Computed values

| Compound | Space group | Functional | Bulk modulus [GPa] |
|---|---|---|---|
| Sr2Ag4Zn3Sn | P-4m2 | r²SCAN | 59 |